DFT results

SrCa3Cu4 (P3m1), (11-20) surface, 10.4 Å film
functional: PBEsol
work function: 3.06 eV

MnPtSe4 (P2/m)
functional: LDA
largest spin moment on one atom: 2.856 μB